DFT results

formula & system & theory & total intrinsic atomic orbital charge on the outer waters [e] \\
\hline
aqueous species AlF$_6$³⁻ & octahedral, singlet & ωB97M-V/SMD//B3LYP-D4 with 12 explicit outer waters & -0.70 \\
TeO(C$_2$H$_4$NO$_2$)(OH)$_4$⁻ (aq) & octahedral, singlet, ligand bound by 1 amine N; ligand, in any protonation state: glycinate & ωB97M-V/SMD//B3LYP-D4 with 12 explicit outer waters & -0.30 \\
aqueous [Zn(C2H4NO2)(OH)(H2O)3] & octahedral, singlet, ligand bound by 1 amine N and 1 carboxyl O; ligand, in any protonation state: glycinate & ωB97M-V/SMD//B3LYP-D4 with 12 explicit outer waters & -0.14 \\
aqueous [Si(C2O4)(OH)3]⁻ & trigonal bipyramidal, singlet, ligand bound by 2 carboxyl O; ligand, in any protonation state: oxalate & ωB97M-V/SMD//B3LYP-D4 with 12 explicit outer waters & -0.14 \\
aqueous [Hf(NH$_2$O)(OH)$_3$(H$_2$O)$_2$] complex & pentagonal bipyramidal, singlet, ligand bound by 1 O on N and 1 amine N; ligand, in any protonation state: hydroxylamine & ωB97M-V/SMD//B3LYP-D4 with 12 explicit outer waters & -0.19 \\
aqueous [Hf(C$_2$O$_4$)(OH)$_2$(H$_2$O)$_3$] complex & pentagonal bipyramidal, singlet, ligand bound by 2 carboxyl O; ligand, in any protonation state: oxalate & ωB97M-V/SMD//B3LYP-D4 with 12 explicit outer waters & 0.22 \\
CrO$_2$F$_4$²⁻ ion in water solution & octahedral, singlet & ωB97M-V/SMD//B3LYP-D4 with 12 explicit outer waters & -0.42 \\
aqueous [NbOF(OH)3(H2O)]⁻ & octahedral, singlet & ωB97M-V/SMD//B3LYP-D4 with 12 explicit outer waters & -0.21 \\